HSEsol run on W₂VNb [Cmmm, no. 65] finished: theoretical band gap = 0.00 eV